Computed values

1. In₂ScYN₄ [Pmm2, no. 25], -3% [001] uniaxial strain, lateral dimensions fixed: HSE06 calculated lowest direct bandgap 3.027 eV
2. AlGaZnSeS₂Te [P1, no. 1]: r2SCAN E_form -0.85 eV/atom
3. AgKAsCl₆ [C2, no. 5]: r2SCAN E_form -0.99 eV/atom
4. Ca2CuO2Br [R-3m]: PBEsol bulk elastic modulus 63 GPa
5. BiCa₄Te₂Br [I4/mmm, no. 139]: revM06 calculated band gap 3.25 eV
6. Bi₂SrSe₆ [P-31m, no. 162]: HSE06 calculated band gap 0.00 eV
7. AlGaAsSb [Pmm2, no. 25], at 3 gigapascals: LDA atomic volume 24.1 Å^3/atom
8. RuNbK₂O₆ [P4/mmm, no. 123]: PBEsol (remark: doubtful) VRH shear modulus G 118.0 GPa, E_Hill 293.4 GPa, Poisson's ratio from the Hill-averaged bulk and shear moduli 0.244, aggregate compressional wave velocity VP 8.277 km/s, transverse acoustic velocity vT in polycrystalline form 4.818 km/s, Debye characteristic temperature from elastic data 694.5 K